Simulation summary

[ωB97M-V//PBE0-D3(BJ)] gaseous Rh(acac)3, acac: acetylacetonate: ground-state 2S+1 = 1
[ωB97M-V//ωB97X-D3(BJ)] gaseous In(NEtMe)2⁺, cation of: bis(ethylmethylamido)indium (remark: the ion is at best metastable): lowest-energy spin multiplicity = 1
[ωB97M-V//ωB97X-D3(BJ)] gaseous MoMeCl3⁻, anion of: trichloro(methyl)molybdenum: lowest-energy spin multiplicity = 4
[ωB97M-V//ωB97X-D3(BJ)] gaseous Ni(OAc)2, name: bis(acetato)nickel (remark: a ground state's spin is unsure): lowest-energy spin multiplicity = 3
[ωB97M-V//PBE0-D3(BJ)] gaseous Ru(CO)4(thf), thf: tetrahydrofuran: spin multiplicity 2S+1 of the electronic ground state = 1
[ωB97M-V//ωB97X-D3(BJ)] gaseous ZrCpBr2⁺, cation of: dibromo(cyclopentadienyl)zirconium: lowest-energy spin multiplicity = 1
[ωB97M-V//ωB97X-D3(BJ)] gaseous MoOCl(NH2)⁻, anion of: amidochlorooxomolybdenum: lowest-energy spin multiplicity = 2
[ωB97M-V//ωB97X-D3(BJ)] gaseous TaO, name: tantalum monoxide: lowest-energy spin multiplicity = 2
[ωB97M-V//ωB97X-D3(BJ)] gaseous RuCl2(NH2)⁺, cation of: amidodichlororuthenium: lowest-energy spin multiplicity = 3
[ωB97M-V//ωB97X-D3(BJ)] gaseous WCl5(AsH3)⁻, anion of: (arsine)pentachlorotungsten: lowest-energy spin multiplicity = 3
[ωB97M-V//ωB97X-D3(BJ)] gaseous NiHCl⁻, anion of: chlorohydridonickel: lowest-energy spin multiplicity = 2
[ωB97M-V//ωB97X-D3(BJ)] gaseous Cr(acac)2⁻, anion of: bis(acetylacetonato)chromium (remark: spin-contaminated): lowest-energy spin multiplicity = 4
[ωB97M-V//ωB97X-D3(BJ)] gaseous CrO2F⁺, cation of: fluorodioxochromium: lowest-energy spin multiplicity = 1
[ωB97M-V//PBE0-D3(BJ)] gaseous Hf(NMe2)2: spin multiplicity 2S+1 of the electronic ground state = 1
[ωB97M-V//ωB97X-D3(BJ)] gaseous VO(OMe), name: methoxooxovanadium: lowest-energy spin multiplicity = 3
[ωB97M-V//ωB97X-D3(BJ)] gaseous RuI2(CO)2⁺, cation of: dicarbonyldiiodoruthenium: lowest-energy spin multiplicity = 2